Calculated properties

hybrid DFT (HSE06) gives NbNi₃(10-10) (P6₃/mmc) (t_film = 8.8 Å) a density of states within about 0.2 eV of the Fermi level of 0.309 states/eV per atom.